* SiHCl2 adsorbed on Si-terminated MnP-type RhSi(011) (axes b < a < c) precovered with 4.4 CH2CHCH2 per nm², 1.58 nm² cell: rev-vdW-DF2 (remark: the layer rearranges into a higher form than its reference, and a lower one may exist) d(Si_ads–Rh_surf), shortest 2.31 Å, d(H_ads–Rh_surf), shortest 1.75 Å, largest Cl-Si bond length inside the adsorbate 2.15 Å, internal Si-H bond length of the adsorbate 1.69 Å